formula & case & functional & remark & Ce contribution to the conduction band minimum [%] & spin splitting at the bottom of the conduction band (E$_{minority}$ − E$_{majority}$) [eV] \\
\hline
Zn$_{2}$SnO$_{4}$ (P$_{4122}$):Ce_Zn 12.5%, 3.1×10²¹ cm⁻³ & periodic array of neutral dopants, site beside 4 O, at the undoped r2SCAN lattice, no spin-orbit coupling & LAK on r2SCAN geometries & not checked against measurements & 2.8 & 0.023 \\